Calculations on BaGa2Si2 (Cmcm) with DFT-PBEsol yield a bulk modulus B of 59 GPa. With DFT (r2SCAN), we obtain for RuLaBa$_{2}$S$_{3}$O$_{3}$ (No. 42) a maximum atom-resolved spin moment of 1.602 μB. With r2SCAN+D3(BJ), we obtain for the neutral point defect v$_{\mathrm{S}}$ (next to 2 Sn and 1 Ti) in TaSnTiS$_{6}$ (No. 8) (vs. pure elements, 27 atoms/cell) a formation enthalpy of 1.6 eV. With DFT (r2SCAN), we obtain for a (100)-oriented surface of AlNiScN (No. 129) (thickness t = 9.9 Å) a workfunction of 3.6 eV. Calculations on the neutral point defect v$_{\mathrm{N}}$ (site 3 of 3) in ordered W$_{0.875}$Mo$_{0.125}$N (No. 3) (32 atoms per supercell) with r2SCAN+SOC yield a mean density of states in a window of roughly ±0.4 eV centred on E$_{F}$ of 0.448 states/eV per atom. Calculations on a (101)-oriented surface of BiLa$_{2}$Te (No. 141) (thickness t = 11.6 Å) with DFT (r2SCAN) yield an average nearest-neighbor distance of 3.176 angstrom, a vertical distance between the film's topmost and bottommost nuclei of 10.54 angstrom and a minimum nearest-neighbour distance of 3.086 angstrom. With DFT (LDA), we obtain for the neutral point defect v$_{\mathrm{La}}$ (site 2 of 2) in ScYLa$_{2}$O$_{6}$ (No. 6) (30 atoms per supercell) a net spin magnetic moment per cell of 1 μB and a maximum atom-resolved spin moment of 0.573 μB. With DFT (r2SCAN), we obtain for the neutral point defect v$_{\mathrm{Mo}}$ (next to 4 Mo and 4 Nb) in Mo$_{3}$Nb$_{2}$ (No. 166) (35 atoms per supercell) a mean density of states in a window of roughly ±0.4 eV centred on E$_{F}$ of 0.653 states/eV per atom. Calculations on the point defect Ge$_{\mathrm{P}}$ (8-fold site) in Cd$_{2}$Sr$_{3}$P$_{4}$ (No. 12) (substitution level 1/16) with MS0 (remark: doubtful: it includes the strain energy of another functional's geometry) yield a substitutional energy of 1.2 eV. With r2SCAN+rVV10, we obtain for the (010) surface of TaNbNi2Al4 (Cm) (7.5 Å film) a mean density of states in a window of roughly ±0.2 eV centred on E$_{F}$ of 0.666 states/eV per atom. Calculations on a (101)-oriented surface of Mg$_{2}$Sr$_{3}$ (No. 123) (thickness t = 12.3 Å) with MS-PBEl (remark: doubtful) yield a mean density of states in a window of roughly ±0.2 eV centred on E$_{F}$ of 0.928 states/eV per atom. Calculations on a (110)-oriented surface of PtTa (No. 51) (thickness t = 9.5 Å) with r2SCAN+rVV10 yield a surface energy per unit area of 2.9 J m⁻². Calculations on InZn$_{15}$ (No. 187) with hybrid DFT (HSE06) yield a mean density of states in a window of roughly ±0.4 eV centred on E$_{F}$ of 0.188 states/eV per atom. Calculations on Ni$_{4}$CoFe$_{2}$ (No. 160) with TM yield a mean density of states in a window of roughly ±0.4 eV centred on E$_{F}$ of 1.076 states/eV per atom, a DOS spin polarization near E$_{F}$ of -60.58 % and a maximum atom-resolved spin moment of 2.533 μB. Calculations on BiMnS$_{2}$ (No. 12) with DFT-PBEsol yield a mean density of states in a window of roughly ±0.4 eV centred on E$_{F}$ of 0.580 states/eV per atom, a DOS spin polarization near E$_{F}$ of -49.64 %, a G$_{Hill}$ of 18.87 GPa, a Young's modulus E in the Hill approximation of 52.65 GPa, a maximum atom-resolved spin moment of 2.059 μB and a Voigt-Reuss-Hill Poisson ratio ν$_{VRH}$ of 0.395. Calculations on a (110)-oriented surface of Al$_{5}$Ni$_{4}$Nb (No. 123) (thickness t = 8.1 Å) with hybrid DFT (HSE06) yield a mean density of states in a window of roughly ±0.2 eV centred on E$_{F}$ of 0.389 states/eV per atom. With r2SCAN+SOC, we obtain for a (010)-oriented surface of AlAgSr$_{2}$ (No. 11) (thickness t = 11.6 Å) a workfunction of 2.7 eV. With DFT (LDA), we obtain for the point defect Sn$_{\mathrm{Bi}}$ in Ba$_{2}$SrNBi (No. 10) (substitution level 1/6) (remark: doubtful: it includes the strain energy of another functional's geometry) a substitutional energy of 1.1 eV. Calculations on a (11-20)-oriented surface of Pb$_{2}$MgS$_{2}$Se (No. 164) (thickness t = 8.1 Å) with hybrid DFT (HSE06) yield an average nearest-neighbor distance of 2.614 angstrom, a vertical distance between the film's topmost and bottommost nuclei of 6.658 angstrom and a minimum nearest-neighbour distance of 2.448 angstrom. Calculations on D019 SnTi$_{3}$ with rMS-RPBEl yield a mean density of states in a window of roughly ±0.4 eV centred on E$_{F}$ of 1.147 states/eV per atom. Calculations on the neutral point defect Ti$_{\mathrm{Ta}}$ in NbTa$_{2}$TiC$_{4}$ (No. 123) (32 atoms per supercell) with HSE12 yield a mean density of states in a window of roughly ±0.4 eV centred on E$_{F}$ of 0.239 states/eV per atom. Calculations on the (010) surface of V5Pd (C2/m) (9.1 Å film) with DFT (r2SCAN) yield a workfunction of 3.7 eV. With r2SCAN+D3(BJ)-ATM, we obtain for the neutral point defect Cu$_{\mathrm{i}}$ in Sr$_{3}$Li$_{4}$Si$_{2}$N$_{6}$ (No. 12) (vs. pure elements, 45 atoms/cell) a formation enthalpy of 4.6 eV. Calculations on a (11-20)-oriented surface of PtRu$_{6}$ (No. 166) (thickness t = 6.7 Å) with DFT (r2SCAN) yield a mean density of states in a window of roughly ±0.2 eV centred on E$_{F}$ of 1.218 states/eV per atom.